Formula & Method & Remark & Result \\
\hline
sodium-doped Cu2O with a dopant concentration of 10^18 cm⁻³, annealed at 600 °C after growth at 910 °C, an anion share of 1 and a hydrogen partial pressure of 10^0 bar & HSE06 with PBEsol spin-orbit and vibrational shifts & hydrogen from H2 or its compound with the anion, whichever gives it the lower chemical potential & acceptor level 0.145 eV \\
(Be, In)-codoped GaN (10^15.7 and 10^19 cm⁻³, respectively) grown at 700 °C with anion share 1 under a hydrogen partial pressure of 10^0 bar and post-annealed at 600 °C & VASP (PBEsol with hybrid band edges) & hydrogen from H2 or its compound with the anion, whichever gives it the lower chemical potential & acceptor level 0.406 eV \\
Ge, doped with 10^20.08 cm⁻³ Ga, grown at 800 °C & HSE (25% exact exchange in Si, 33% in Ge) & - & acceptor level 0.00983 eV \\
GeO2 with 5% SnO2, doped with 10^18.6 cm⁻³ In, grown at 800 °C with anion share 1 and 10^−1 bar of hydrogen, annealed at 750 °C & VASP (PBEsol with hybrid band edges) & hydrogen from H2 or its compound with the anion, whichever gives it the lower chemical potential & acceptor level 0.118 eV \\
CuInSe2 grown at 350 °C with copper share 1 and anion share 1, incorporating 30% CuGaSe2 and 10^17 zinc dopant atoms per cm³ & VASP (PBEsol) & - & acceptor level 0.0393 eV; supersaturation -0.511 eV \\
AlSb-based alloy (AlAs fraction: 7%, dopant: Zn, doping level: 10^19/cm³, growth temp.: 900 °C, anion share: 0.7) & HSE (33% exact exchange) with Kumagai-Oba correction & - & acceptor level 0.0387 eV \\
BP, doped with 10^19.6 cm⁻³ Be, grown at 1100 °C with anion share 0.5 and 10^−1 bar of hydrogen, annealed at 700 °C & HSE (25% exact exchange, 33% in cubic BN) & - & acceptor level 0.0820 eV \\
magnesium-doped Ga2O3 with a dopant concentration of 10^18 cm⁻³, annealed at 950 °C after growth at 1000 °C, an anion share of 0.67 and a hydrogen partial pressure of 10^0 bar & HSE (33% exact exchange) with charged-cell correction & hydrogen from H2 or its compound with the anion, whichever gives it the lower chemical potential & acceptor level 1.25 eV \\